{"compound": "zinc orthotitanate", "space_group": "P4322", "system": "neutral vacancy on the oxygen sublattice (V_O)", "method": "r2SCAN", "change in total supercell magnetisation on introducing a vacancy [μB]": 0.00}
{"compound": "SrZr(BO3)2", "space_group": "R-3", "system": "neutral vacancy on the boron sublattice (V_B)", "method": "r2SCAN", "change in total supercell magnetisation on introducing a vacancy [μB]": 1}
{"compound": "CuMg4O5", "space_group": "I4/mmm", "system": "neutral vacancy on the oxygen sublattice (V_O)", "method": "r2SCAN", "change in total supercell magnetisation on introducing a vacancy [μB]": -1.99}
{"compound": "Sr3MoO6", "space_group": "R-3", "system": "neutral vacancy on the oxygen sublattice (V_O)", "method": "r2SCAN", "change in total supercell magnetisation on introducing a vacancy [μB]": 1.99}
{"compound": "PbNiF4", "space_group": "P21/c", "system": "neutral vacancy on the nickel sublattice (V_Ni)", "method": "r2SCAN", "change in total supercell magnetisation on introducing a vacancy [μB]": 2.4}
{"compound": "Sc2MnFe3", "space_group": "R-3m", "system": "neutral vacancy on the iron sublattice (V_Fe)", "method": "r2SCAN", "change in total supercell magnetisation on introducing a vacancy [μB]": 0.42}
{"compound": "A15 Mo3Al", "space_group": "Pm-3n", "system": "neutral vacancy on the molybdenum sublattice (V_Mo)", "method": "r2SCAN", "change in total supercell magnetisation on introducing a vacancy [μB]": 0.00}
{"compound": "AgScTe2", "space_group": "P-421m", "system": "neutral vacancy on the silver sublattice (V_Ag)", "method": "r²SCAN+rVV10", "change in total supercell magnetisation on introducing a vacancy [μB]": 0.00}